DFT results

formula, symmetry, theory, result
C15H18N2O3, P-1, r2SCAN+rVV10, mean Bader basin volume (C) 8.9 Å³; mean Bader basin volume (H) 5.9 Å³; mean Bader basin volume (O) 15.5 Å³; mean Bader basin volume (N) 12.7 Å³
ScPdAl2, Cmcm, r²SCAN, mean Bader basin volume (Sc) 11.8 Å³; mean Bader basin volume (Pd) 31.3 Å³; mean Bader basin volume (Al) 12.9 Å³